Task: estimate the r2SCAN+U result for monoclinic Fe₂OF₂ (C2/c, #15).
Answer: elastic tensor component C46 0.0 GPa

Q: What does r2SCAN meta-GGA give for orthorhombic Zr₂Rh₂Al (Immm, #71)?
A: The elastic tensor component C11 is 217 GPa, the elastic tensor component C12 is 110 GPa, the elastic tensor component C13 is 162 GPa, the elastic tensor component C22 is 321 GPa, the elastic tensor component C23 is 83.1 GPa and the elastic tensor component C33 is 217 GPa.

Q: What does r2SCAN+U give for monoclinic CaNiTi₂O₆ (C2/c, #15)?
A: The elastic tensor component C46 is -9.5 GPa.

Task: estimate the r2SCAN meta-GGA result for WNiB2 (Pnma).
Answer: elastic tensor component C11 516 GPa, elastic tensor component C12 252 GPa, elastic tensor component C13 185 GPa, elastic tensor component C22 519 GPa, elastic tensor component C23 227 GPa and elastic tensor component C33 574 GPa

Task: estimate the r2SCAN+rVV10 result for YCuTe2 (P2/m).
Answer: elastic tensor component C46 8.8 GPa

Task: estimate the r2SCAN+U result for monoclinic BaCo₃(P₂O₇)₂ (P2₁/c, #14).
Answer: elastic tensor component C44 40.3 GPa, elastic tensor component C55 51.3 GPa, elastic tensor component C66 48.7 GPa, elastic tensor component C15 -3.3 GPa, elastic tensor component C25 13.4 GPa and elastic tensor component C35 3.5 GPa

Task: estimate the r2SCAN+rVV10 result for orthorhombic CaSn₄Se₅ (Immm, #71).
Answer: elastic tensor component C44 16.9 GPa, elastic tensor component C55 61.9 GPa and elastic tensor component C66 18.4 GPa

Q: What does r2SCAN meta-GGA give for orthorhombic La₂Ir₃Pd₂B₄ (Fmmm, #69)?
A: The elastic tensor component C44 is 79.7 GPa, the elastic tensor component C55 is 71.0 GPa and the elastic tensor component C66 is 58.4 GPa.